| compound | space group | system | functional | remark | result |
|---|---|---|---|---|---|
| ordered InAs0.4Sb0.6 | R-3m, #166 | - | GGA-PBEsol | - | volume per atom 25.5 Å3/atom |
| VCoSi | R-3m, #166 | - | GGA-PBEsol | - | Voigt–Reuss–Hill shear modulus 88.37 GPa; Young's modulus (Voigt–Reuss–Hill average) 230.2 GPa; elastic stiffness constant C11 296.3 GPa; elastic stiffness constant C12 146.7 GPa; elastic stiffness constant C13 140.5 GPa |
| Pt6Zn2PbSb3 | Pm | - | r²SCAN | - | average distance d_avg from Sb to the 6 nearest atoms 2.721 Å; average distance d_avg from Pb to the 6 nearest atoms 2.814 Å |
| Mg2PtAl | P63/mmc | (0001) surface, 12.9 Å film | HSE12 | doubtful | WF 3.03 eV |
| PtSnSe | - | (100)-cut slab, ≈9 Å thick, Sn → Pb substitution at the outermost Sn sites | r²SCAN | - | WF 4.61 eV |
| Cu2Sb-type MnAlGe | P4/nmm | Si substituting for Ge, 1 in 8 | optPBE-vdW | doubtful: it includes the strain energy of another functional's geometry | substitution energy E_sub -0.24 eV |
| In2MnTeO8 | Cmmm, #65 | Tl_In defect, 12.5% Tl substitution | PBEsol+DMFT | - | largest long-lived d-shell local moment in the paramagnetic state 2.999 μB; largest unscreened (instantaneous) d-shell local moment 3.192 μB |
| In2AlAs3 | Cm, #8 | Ge_Al defect, 1-in-5 replacement | PET-OMat-S (machine-learned potential) | - | substitution energy E_sub 1.16 eV |